Calculated properties

Crystal; Space group; Theory; Result
SmMg2H7; P4_12_12; DFT (r2SCAN); "298 K rms displacement ⟨u_c²⟩^(1/2) of samarium atoms 0.091 Å; Sm RMS displacement ⊥ c at 298 K 0.082 Å; 298 K rms displacement ⟨u_c²⟩^(1/2) of magnesium atoms 0.098 Å; Mg RMS displacement ⊥ c at 298 K 0.090 Å; 298 K rms displacement ⟨u_c²⟩^(1/2) of hydrogen atoms 0.154 Å; H RMS displacement ⊥ c at 298 K 0.150 Å"
Ba2Y2CuPtO8; Pnma; DFT (r2SCAN); "u_rms(Cu) along a at 298 K 0.078 Å; root-mean-square displacement of copper atoms along b at 298 K 0.064 Å; 298 K rms displacement ⟨u_c²⟩^(1/2) of copper atoms 0.065 Å; u_rms(Pt) along a at 298 K 0.053 Å; root-mean-square displacement of platinum atoms along b at 298 K 0.054 Å; 298 K rms displacement ⟨u_c²⟩^(1/2) of platinum atoms 0.053 Å"